DFT results

Calculations on N at the O position in orthorhombic Cs2SO4 in Pnma (4c site (0.2, 0.25, 0.45), most favorable growth conditions for this defect) with r2SCAN with HSE06 band edges yield a formation energy with Fermi level in mid gap of 2.96 eV. Calculations on N at the S position in monoclinic RbAg3S2 in C2/m (Wyckoff position 4i (0.48, 0, 0.77), at the chemical potential limit that most favours the defect) with r2SCAN with HSE06 band edges yield a formation energy with Fermi level in mid gap of 4.33 eV. Calculations on a Zn-on-S antisite defect in monoclinic Mg2ZnS3 in Cc (4a site (0.38, 0.08, 0.13), most favorable growth conditions for the defect) with r2SCAN with HSE06 band edges (remark: further charges may be stable) yield a formation energy with Fermi level in mid gap of 2.94 eV. Calculations on S on Se's site in 2H-MoSeS in P63mc (in the growth that favours it most) with r2SCAN+rVV10 with HSE06 band edges yield a formation energy with Fermi level in mid gap of -0.02 eV. Calculations on F at the O position in brannerite-type ZnV2O6 (Wyckoff position 4i (0.35, 0, 0.89), at the chemical potential limit that most favours the defect) with r2SCAN with HSE06 band edges yield a formation energy with Fermi level in mid gap of -0.18 eV. With r2SCAN with HSE06 band edges, we obtain for F at the O position in zircon-type YVO4 (in the growth limit that most favours this defect) (remark: further charges may be stable) a formation energy with Fermi level in mid gap of -0.08 eV. With r2SCAN with HSE06 band edges, we obtain for Au at the Ta position in B-Ta2O5 in C2/c (in the growth limit that most favours this defect) a formation energy with Fermi level in mid gap of 4.23 eV. Calculations on Sb at the Se position in monoclinic Sn2P2Se6 in P2_1/c (lattice site 4e (0.29, 0.7, 0.96), growth environment where the defect forms most readily) with r2SCAN+rVV10 with HSE06 band edges (remark: further charges may be stable) yield a formation energy with Fermi level in mid gap of 1.29 eV.